Calculated properties

We ran hybrid DFT (HSE06) on SnMnO₄ (Cmmm) and found that its maximum on-site magnetic moment is 2.64 μB, its net magnetization is 0.00 T and its energy of the lowest non-ferromagnetic order relative to the ferromagnetic state is -3 meV per magnetic atom.

We ran DFT (r2SCAN) on Mn₅Si₃B (P-62m) and found that its maximum on-site magnetic moment is 2.77 μB, its net magnetization is 1.42 T, its absolute value of the spin polarization at EF is 10 % and its energy of the lowest non-ferromagnetic order relative to the ferromagnetic state is 65 meV per magnetic atom.